crystal; symmetry; method; C11 [GPa]; C12 [GPa]; C13 [GPa]; C33 [GPa]; C44 [GPa]
Pd₃AgCu₂Au₂; R3m, rhombohedral; SevenNet-0 (machine-learned potential); 178.9; 129.4; 94.66; 190.8; 13.59